First-principles data

r2SCAN+rVV10//rev-vdW-DF2 run on COOH adsorbed on Rh(111) precovered with 1.3 hfac per nm², 1.57 nm² cell, hfac: hexafluoroacetylacetonate (remark: the same calculation in rev-vdW-DF2 missed its lab check on clean surfaces; the slab's lower magnetic state isn't used) finished: formation energy (against H2O(g), CH4(g) and H2(g)) = 1.00 eV
optB88-vdW//rev-vdW-DF2 run on CHC on aluminum-terminated D0₂₃-structured ZrAl3(110) (remark: the same calculation in rev-vdW-DF2 missed its lab check) finished: formation energy (against CH4(g) and H2(g)) = 3.01 eV
RPBE//rev-vdW-DF2 run on Ni(CH2CHCH2)Cp adsorbed on Ni-terminated δ-Ni2Si(100) (axes b < a < c) precovered with 1.9 CH2CHCH2 per nm², 1.05 nm² cell (remark: the same calculation in rev-vdW-DF2 missed its lab check on clean surfaces) finished: formation energy (against Ni(CH2CHCH2)Cp(g)) = 0.56 eV
optB88-vdW//rev-vdW-DF2 run on adsorbed CH3NH on Al/Ru-terminated RuAl(110) (remark: the same calculation in rev-vdW-DF2 missed its lab check) finished: formation energy (against CH4(g), NH3(g) and H2(g)) = 0.25 eV
DFT (r2SCAN) run on O-site vacancy in amorphous quaternary In–Hf–Zn–O, In:Hf:Zn = 3:1:2, mean over sites, Fermi level at the conduction band minimum, against ½O2 (remark: a learned potential made the glass; not checked against measurements; some of its traps are shallow in r2SCAN, and may ionise in a larger cell; at some sites another trap is over 1 eV lower) finished: formation energy (charge 0) = 3.99 eV
DD-PBE0 run on interstitial F in amorphous In-Ga-Zn oxide (In:Ga:Zn = 1:2:1), at a site where it rests at charge -1 as a fluoride ion, with F bonded to Zn at 1.97 Å, Ga at 1.99 Å, Zn at 2.10 Å, Fermi level at the conduction band minimum, against ½F2 (remark: a learned potential made the glass; not checked against measurements; one site in one model) finished: formation energy (charge -1) = -3.72 eV
hybrid DFT (HSE06) run on interstitial O near SiO2 on polar GaN faces, 0.2 Å into the GaN from interface 1, the Ga face, (0001), of GaN against SiO2, bonded to 4 Ga at charge +2, bonded to 3 Ga at charge -2, Fermi level at the VBM of GaN, against O2 molecules (remark: one site in one model; not converged with the cell's size; its depth differs with its charge; not checked against measurements) finished: formation energy (charge -1) = 2.43 eV, formation energy (charge -2) = 5.09 eV
r2SCAN+rVV10//rev-vdW-DF2 run on CCCH2CC(O)O adsorbed on Ir(100) (remark: the same calculation in rev-vdW-DF2 missed its lab check) finished: formation energy (against CH4(g), H2O(g) and H2(g)) = 6.03 eV
r2SCAN+rVV10//rev-vdW-DF2 run on SiH3SiHSiH3 coadsorbed with a pre-existing CH3CH(CH3)O adlayer (4.4 per nm²) on Si-terminated C54-TiSi2(111), 1.36 nm² cell (remark: the same calculation in rev-vdW-DF2 missed its lab check on clean surfaces; the surface itself rearranges; an adsorbed state may be short-lived; the layer has a lower arrangement that the search missed; the search may have missed a lower arrangement of the layer) finished: formation energy (against SiH4(g) and H2(g)) = 1.15 eV, change in adsorption energy from the clean surface (positive if weaker) = 1.82 eV
r2SCAN+rVV10//rev-vdW-DF2 run on Ni(iPr-dad) adsorbed on Ni/Si-terminated NiSi(010) (axes b < a < c), iPr-dad: 1,4-diisopropyl-1,4-diazabutadiene (remark: the same calculation in rev-vdW-DF2 missed its lab check; the surface itself rearranges) finished: formation energy (against Ni(s), CH4(g), NH3(g) and H2(g)) = 5.48 eV
optB88-vdW//rev-vdW-DF2 run on cyclo[CH(SiI2)CHCHCHCH] adsorbed on Si-terminated Mo5Si3(110) (remark: the same calculation in rev-vdW-DF2 missed its lab check; some starts fell apart, so it may be short-lived) finished: formation energy (against HI(g), SiH4(g), CH4(g) and H2(g)) = 2.01 eV
HISS run on Hf_Si substitutional defect near the interface of Hf0.5Zr0.5O2(100) in its orthorhombic phase on amorphous SiO2, 2.1 Å into the amorphous SiO2 from interface 2, at a site bonded to 4 O, Fermi level at the VBM of orthorhombic Hf0.5Zr0.5O2, against hcp Hf and Si (remark: one site in one model; includes a wider rearrangement of the stack; not converged with the cell's size; its depth differs with its charge; a hybrid's energy for a metal is a doubtful reference; not checked against measurements) finished: formation energy (charge +4) = -9.35 eV, formation energy (charge +3) = -7.13 eV